Computed values

Compound  Case  Functional  Remark  O 1s binding energy shift in the initial-state approximation, relative to the O mean in the pristine film [eV]  Initial-state contribution to the O 1s binding energy shift, referenced to the same atom with no defect present [eV]
am-InGaZnO₄  O atom (bonded to 1 In, 1 Ga and 1 Zn; 2.84 Å from the defect) at an O vacancy holding one H (charge -1; as H on metal; the missing O was bonded to 3 In and 1 Zn; nearest metals Zn at 1.5 Å, Zn at 1.7 Å, Zn at 1.8 Å, Zn at 2.4 Å and Zn at 3.2 Å)  r²SCAN  not checked against measurements; a learned potential made the glass; metals trap two of the electrons, and in HSE06 such forms are almost never as stable as charge +1; includes a lasting rearrangement of the glass; without the cell's charged background, about 0.2 eV higher per unit of positive charge; with the core hole its sign may differ  -0.47  -0.09